GAM gives a (010)-oriented Li3Tl2Br5 surface (C2/m, No. 12) (6.3 Å slab) an electron affinity of 2.8 eV.
r2SCAN+D3(BJ)-ATM predicts that the neutral phosphorus vacancy in a sheet of ZnPS3 (supercell of 30 atoms) (remark: doubtful) has an electron affinity of 4.7 eV.
PBEsol predicts that a (11-20)-oriented Li2BaSrBi2 surface (P-3m1, No. 164) (7.4 Å slab) has an electron affinity of 3.1 eV.
HISS gives a nanosheet of Sn3ZnO4 (Amm2, No. 38) (2-layer-thick film) (remark: doubtful) an electron affinity of 2.5 eV.
r2SCAN predicts that a (110)-oriented SrLaAuGe surface (F-43m, No. 216) (10.6 Å slab) has an electron affinity of 2.7 eV.
HSE06 predicts that the (001) surface plane of SrTeO4 (strontium tellurate) (P2/c, No. 13) (10.6 Å slab) has an electron affinity of 3.3 eV.
LDA predicts that a sheet of TiBr2 (C2/m) (1 layer) has an electron affinity of 4.2 eV.
HSE06 predicts that the (001) surface plane of BaTiO3 (barium titanate) (C2/c, No. 15) (5.9 Å slab) has an electron affinity of 1.5 eV. In the lab, BaTiO3 (phase not stated) shows an electron affinity of 3.82 eV (conduction band minimum relative to vacuum).
MS-B86bl gives a (100)-oriented MgHg2Zn2Se5 surface (I-4m2, No. 119) (6.2 Å slab) an electron affinity of 3.9 eV.
HISS predicts that a (11-20)-oriented Rb2KAt3 surface (P-3m1, No. 164) (10.4 Å slab) has an electron affinity of 2.0 eV.
PBEsol predicts that the (010) surface of IrAsTe (P21/c) (12.3 Å film) has an electron affinity of 4.8 eV.
r2SCAN predicts that a (10-10)-oriented Sr2CdO3 surface (P-3m1, No. 164) (12.3 Å slab) has an electron affinity of 2.2 eV.
r2SCAN predicts that a (110)-oriented Fr2Se3 surface (Cmc21, No. 36) (13.0 Å slab) has an electron affinity of 2.5 eV.
PBEsol gives a (11-20) film of FrZnBi (about 9 Å thick) an electron affinity of 2.8 eV.
HSE06+D3 predicts that a sheet of ZrBrCl (P21/m) (2 layers) has an electron affinity of 3.8 eV.
HSE06+D3(BJ) predicts that a nanosheet of Hf3Ti2S4Se6 (Cm, No. 8) (thickness 1 layer) has an electron affinity of 5.1 eV.
HSE12s gives a sheet of Cu2MoSe4 (I-42m) (3 layers) an electron affinity of 4.4 eV.
EV93 predicts that a (010)-oriented Cd3SSeTe surface (Cc, No. 9) (11.3 Å slab) has an electron affinity of 3.6 eV.
PBEsol+D3(BJ) predicts that the (001) surface of MgBi2O6 (P42/mnm) (19.6 Å film) has an electron affinity of 6.6 eV.
r2SCAN+D4 predicts that the (100) surface of BaS3 (Aea2) (10.3 Å film) has an electron affinity of 3.0 eV.
r2SCAN+D3(BJ) gives a sheet of gamma′-GaSe (R-3m) (1 layer) an electron affinity of 3.6 eV. As measured, GaSe (phase not stated) has an electron affinity of 3.35 eV.
HSE06 gives the (010) surface plane of NaC (sodium carbide) (Immm, No. 71) (10.8 Å slab) an electron affinity of 1.5 eV.
HSE06 gives a (11-20) film of Sr2BiI (about 10 Å thick (on the ordered crystal's own axes), with P for the outermost Bi) an electron affinity of 2.0 eV.
HSE12s predicts that the (100) surface of Rb2SrSn2Se4 (C2/m) (7.9 Å film) has an electron affinity of 3.0 eV.
HSE06 predicts that a (100)-oriented Ruddlesden-Popper strontium orthotitanate surface (I4/mmm, No. 139) (9.7 Å slab) has an electron affinity of 1.5 eV.
HSE06 predicts that a (010)-oriented Cs2BaCd2Te4 surface (C2/m, No. 12) (7.1 Å slab) has an electron affinity of 2.6 eV.
PBEsol gives a (11-20)-oriented SrHSBr surface (P63mc, No. 186) (4.7 Å slab) an electron affinity of 2.7 eV.
N12 predicts that a nanosheet of HfPt4S4Se6 (C2/m, No. 12) (thickness 1 layer) has an electron affinity of 4.3 eV.
r2SCAN+SOC gives the (100) surface of K2LaReN4 (I-4) (15.2 Å film) an electron affinity of 1.4 eV.
r2SCAN gives the (001) surface of RbO4I (I41/a) (12.9 Å film) an electron affinity of 4.7 eV.
vdW-DF2 gives the (10-10) surface of Li3LaAs2 (P-3m1) (14.9 Å film) an electron affinity of 3.8 eV.
r2SCAN gives the (110) surface of CuMoO4 (Cmcm) (14.4 Å film) an electron affinity of 5.1 eV.